Computed values

Within optB86b-vdW on r2SCAN geometries, Al on Si's site in ZrSi2 (Cmcm) (the lowest of the inequivalent sites) (remark: not checked against measurements) is found to have a dissolution energy of Al with elemental bulk Al and Si as reference states of -0.06 eV. Within rev-vdW-DF2//r2SCAN+rVV10, the reaction SiH2(NHtBu)2 → SiH2(NHtBu)* + NHtBu* (dissociative adsorption) on bare α-Al2O3(0001) (1.37 nm² supercell) (remark: not checked against measurements) is found to have a reaction energy from the separated reactants to the product, at the best site found of -2.78 eV. Within LDA + Kubo-Greenwood on PBEsol geometries, randomly placed Ni atoms on Cu sites in Cu (Fm-3m) (5.8 per 100 lattice sites, atoms at rest, averaged over directions) is found to have a ρ_0 of 4.1 μΩ·cm and a specific residual resistivity of the defects ρ_0/c of 0.71 μΩ cm per % of sites. Within PBEsol on HSE06 geometries, the lutetium–lithium complex (Lu_Hf–Li_i) in monoclinic hafnium dioxide (P21/c) (charge +1, spin 1/2, about C1 symmetry, nucleus: O with 2 Hf at 2.14 to 2.16 Å and 1 Lu at 2.31 Å, with the most spin) is found to have an isotropic ¹⁷O hyperfine constant A_iso of -17.1 MHz, a uniaxial hyperfine constant b of the oxygen-17 nucleus (A∥ = a + 2b) of -66.4 MHz, a C_Q(¹⁷O) of -7.37 MHz and a net spin within the atom's Voronoi cell of 0.449 electrons.